Calculated properties

r2SCAN predicts that the PtGeAs (110) surface (space group P2$_{1}$3) has a surface energy of 0.94 J/m2.